Calculated properties

- W solute at the (11-24)[1-100] symmetrical tilt grain boundary in hcp Ru, Γ = 1/0.65 atoms/nm²: PBEsol (remark: the same calculation in r2SCAN missed its lab check) min E_seg vs. substitutional solute in bulk Ru (E_seg < 0: segregation favored) -0.13 eV
- interfacial Ta in the Ru(0001)/N-TiN(111) coincidence interface (N-terminated TiN), solute coverage 1 atom per 1.01 nm², 16:13 coincidence cell, 13.9° rotation, TiN strained 0.3% and 0.3%: RPBE (remark: not checked against measurements; an idealized interface, with no sites tried inside the TiN) min E_seg vs. substitutional solute in bulk Ru (E_seg < 0: segregation favored) -1.71 eV
- W at the coincidence boundary between Ru (0001) and 3C-SiC (111) terminated by Si, solute coverage 1 atom per 0.76 nm², 4:3 coincidence cell, 30° rotation, SiC strained 1.4% and 1.4%: r2SCAN (remark: not checked against measurements; an idealized interface, with no sites tried inside the SiC) min E_seg vs. substitutional solute in bulk Ru (E_seg < 0: segregation favored) -0.32 eV
- Co segregated to the coincidence interface between Ru(0001) and N-terminated TaN(0001) in the WC structure, solute replacing the most open Ru atom, one per 1.01 nm², 16:13 surface-cell coincidence, 13.9° rotation, strain on TaN 2.2% and 2.2%: r2SCAN (remark: not checked against measurements; an idealized interface, with no sites tried inside the TaN) solute binding energy relative to a substitutional site in bulk Ru, negative if bound -0.06 eV
- Al at the Ru(0001)/β-Si3N4(0001) coincidence interface, solute coverage 1 atom per 1.58 nm², 25:3 coincidence cell, 30° rotation, Si3N4 strained 2.6% and 2.6%: RPBE (remark: not checked against measurements; an idealized interface, with no sites tried inside the Si3N4) min E_seg vs. substitutional solute in bulk Ru (E_seg < 0: segregation favored) -0.86 eV
- W at the coincidence interface of Ru(0001) with bcc Ta(110), one solute atom per 0.76 nm², matched at 6:5 surface cells, rotated by 19.5°, Ta strained by 0.2% and -1.8%: PBEsol (remark: not checked against measurements; an idealized interface, with no sites tried inside the Ta) min E_seg vs. substitutional solute in bulk Ru (E_seg < 0: segregation favored) -0.12 eV